Crystal; Space group; Method; Result
Mn2Rh9Cu; P4/mmm; r²SCAN; volume per atom 14 Å^3/atom
MgMnO(AsO4); P212121; HSE06; theoretical smallest direct gap 2.98 eV
Ba2SrGe2; C2/c; r²SCAN; "C11 50.1 GPa; C12 18.6 GPa; C13 12.0 GPa; C22 25.4 GPa; C23 24.2 GPa; C33 40.8 GPa"
CsRb2As; P63/mmc; r2SCAN+rVV10 shifted to the HSE06 gap; "refractive index at 589 nm (E ⊥ c) 2.34; refractive index at 589 nm for light polarized along c 2.96"